DFT results

Compound	Space group	Method	Result
Ti₂TaAuC	P4/mmm	r²SCAN	TC 81 K; mean-field critical temperature 98 K; Weiss temperature 98 K; spin-wave bandwidth 177 meV
PaVO₄	Cmmm	r²SCAN	TC 40 K; mean-field critical temperature 64 K; Weiss temperature 64 K; spin-wave bandwidth 33 meV; spin stiffness D 42 meV Å²; magnetic exchange stiffness (Aex) 0.43 pJ/m
Ni₂IrCu	Cmmm	r²SCAN	TC 179 K; mean-field critical temperature 234 K; Weiss temperature 226 K; spin-wave bandwidth 523 meV
Na₃VF₆	P2₁/c	r2SCAN+U	TC 0.49 K; mean-field critical temperature 0.62 K; Weiss temperature 0.62 K; spin-wave bandwidth 0.22 meV; spin stiffness D 0.82 meV Å²; magnetic exchange stiffness (Aex) 0.01 pJ/m